| formula | symmetry | case | method | remark | result |
|---|---|---|---|---|---|
| MgNi2AgGe2 | Pmn2_1 | - | DFT-PBE | - | average DOS within approximately ±0.4 eV of the Fermi level 0.407 states/eV per atom |
| GeGa4Te7 | P-3m1 | - | DFT (LDA) | - | average DOS within approximately ±0.4 eV of the Fermi level 0.460 states/eV per atom |
| Ni3AgCu2Sn2 | Cmmm | ε_biax = +1.6% in the (100) plane, all other strains zero | DFT-PBE | - | average DOS within approximately ±0.4 eV of the Fermi level 0.533 states/eV per atom; ΔE vs. the undeformed cell 6.212 meV atom⁻¹; average of the two in-plane principal stresses (tension taken as positive) 4.103 GPa |
| V4AlC3 MAX phase | - | - | DFT-PBEsol | - | average DOS within approximately ±0.4 eV of the Fermi level 0.389 states/eV per atom |
| AlB5N3P3 | Amm2 | at a pressure of 6 GPa | WC | doubtful | average DOS within approximately ±0.4 eV of the Fermi level 0.126 states/eV per atom |
| CuO2 | Fd-3m | - | vdW-DF2 | - | average DOS within approximately ±0.4 eV of the Fermi level 1.140 states/eV per atom; maximum atom-resolved spin moment 0.002 μ_B |
| Ta5NbRu6 | C2/m | at a pressure of 6 GPa | DFT-PBEsol | - | average DOS within approximately ±0.4 eV of the Fermi level 0.849 states/eV per atom |
| SbB7N8 | Imm2 | - | DFT (LDA) | - | average DOS within approximately ±0.4 eV of the Fermi level 0.135 states/eV per atom |
| Mn3SeO6 | R-3 | - | TPSS | - | average DOS within approximately ±0.4 eV of the Fermi level 0.277 states/eV per atom; degree of spin polarisation around EF 99.97 %; maximum atom-resolved spin moment 3.958 μ_B |
| ReMoO5 | Cc | (100) plane strained biaxially by +1% | WC | - | average DOS within approximately ±0.4 eV of the Fermi level 0.368 states/eV per atom |
| Ag3Co3Sn2 | R3m | ferromagnetic order | DFT-PBE | - | average DOS within approximately ±0.4 eV of the Fermi level 0.869 states/eV per atom; degree of spin polarisation around EF -48.28 %; maximum atom-resolved spin moment 1.280 μ_B |
| Hf2WMo3N6 | P3m1 | - | SCAN | - | average DOS within approximately ±0.4 eV of the Fermi level 0.343 states/eV per atom |
| CrTiNbN3 | P-3m1 | +1.2% uniaxial strain along [0001] | RPBE | - | average DOS within approximately ±0.4 eV of the Fermi level 0.443 states/eV per atom; degree of spin polarisation around EF 1.82 %; maximum atom-resolved spin moment 2.331 μ_B |
| CoAuSe4 | P2_1/c | (001) plane strained biaxially by +2% | DFT (LDA) | - | average DOS within approximately ±0.4 eV of the Fermi level 0.554 states/eV per atom |
| Ti2PdZn | P4/mmm | keeping the Mn2PdZn lattice | DFT-PBEsol | - | average DOS within approximately ±0.4 eV of the Fermi level 0.968 states/eV per atom |
| Ga3Al3N5P | P3m1 | - | DFT (LDA) | - | average DOS within approximately ±0.4 eV of the Fermi level 0.048 states/eV per atom |
| Ta3NbNi8 | P3m1 | - | AM05 | - | average DOS within approximately ±0.4 eV of the Fermi level 1.274 states/eV per atom |
| CoNiSi4 | Fd-3m | - | DFT-r2SCAN | - | average DOS within approximately ±0.4 eV of the Fermi level 0.166 states/eV per atom; energy difference ΔE with respect to the R-3m ordered configuration 0.014 meV atom⁻¹ |
| Ni4SeTe3 | P-3m1 | P-3m1-ordered, unlike-pair fraction 25% | AM05 | doubtful: the average over energy may be far from the value at the Fermi level itself, and can even change the other way | average DOS within approximately ±0.4 eV of the Fermi level 0.686 states/eV per atom |
| Fe3CoPt4Ni4 | Pmm2 | - | DFT-PBE | - | average DOS within approximately ±0.4 eV of the Fermi level 0.928 states/eV per atom; degree of spin polarisation around EF -52.78 %; maximum atom-resolved spin moment 3.078 μ_B |
| K2Pb2Se5 | C2/c | keeping the K2Sn2Se5 lattice | DFT (LDA) | - | average DOS within approximately ±0.4 eV of the Fermi level 0.297 states/eV per atom |
| RuCo2NiSi8 | P2/m | (100) plane strained biaxially by -3.6% | DFT-PBE | - | average DOS within approximately ±0.4 eV of the Fermi level 0.354 states/eV per atom; ΔE vs. the undeformed cell 24.06 meV atom⁻¹; average of the two in-plane principal stresses (tension taken as positive) -7.218 GPa |
| Pd4Se3S5 | R3 | (10-10) plane strained biaxially by +2% | DFT-PBEsol | doubtful: the average over energy may be far from the value at the Fermi level itself, and can even change the other way | average DOS within approximately ±0.4 eV of the Fermi level 0.573 states/eV per atom |
| In3PSb2 | Fmmm | - | DFT (LDA) | doubtful: the cell's symmetry or starting geometry may have kept it from a lower structure | average DOS within approximately ±0.4 eV of the Fermi level 0.566 states/eV per atom |
| MgY | P-6m2 | - | revPBE | - | average DOS within approximately ±0.4 eV of the Fermi level 1.139 states/eV per atom; ΔE relative to the CsCl-type structure 138.8 meV atom⁻¹ |
| RuCo3Si8 | Cmmm | - | TPSS | - | average DOS within approximately ±0.4 eV of the Fermi level 0.394 states/eV per atom |
| RbOs2O6 β-pyrochlore | - | (001) plane strained biaxially by +3% | DFT-PBEsol | - | average DOS within approximately ±0.4 eV of the Fermi level 0.621 states/eV per atom; ΔE vs. the undeformed cell 18.79 meV atom⁻¹; average of the two in-plane principal stresses (tension taken as positive) 6.784 GPa |
| Os3NiSb3As5 | Pm | on the lattice of Fe3NiSb3As5 | DFT-PBE | doubtful: the average over energy may be far from the value at the Fermi level itself, and can even change the other way | average DOS within approximately ±0.4 eV of the Fermi level 0.247 states/eV per atom |
| HfZrRuN3 | P-3m1 | - | LAK | - | average DOS within approximately ±0.4 eV of the Fermi level 0.152 states/eV per atom |
| SnSi5C3Ge3 | P3m1 | +1% strain applied along the [0001] axis | GFN1-xTB (tight binding) | - | average DOS within approximately ±0.4 eV of the Fermi level 0.109 states/eV per atom; ΔE vs. the undeformed cell 1.010 meV atom⁻¹; uniaxial stress (tension positive) 1.816 GPa |
| Ir2PtCuAl8 | C222 | - | DFT-PBE | - | average DOS within approximately ±0.4 eV of the Fermi level 0.422 states/eV per atom |
| Ag5Pb2O6 | P-31m | -2.4% strain applied along the [0001] axis | vdW-DF-C09 | - | average DOS within approximately ±0.4 eV of the Fermi level 0.123 states/eV per atom; ΔE vs. the undeformed cell 3.257 meV atom⁻¹; uniaxial stress (tension positive) -2.737 GPa |